Computed values

an O vacancy with added H near the interface of Al2O3 on As-terminated In0.5Ga0.5As(001), 1.8 Å into the amorphous Al2O3 from interface 1, the upper As-terminated (001) face of In0.5Ga0.5As against Al2O3; r2SCAN (remark: one site in one model; one charge is only metastable; the glass itself may hold the carrier; the same calculation in HSE06 missed its lab check); transition level above valence band of In0.5Ga0.5As (+1/0): 0.33 eV; transition level above valence band of In0.5Ga0.5As (+1/-1): 0.30 eV; transition level above valence band of In0.5Ga0.5As (0/-1): 0.28 eV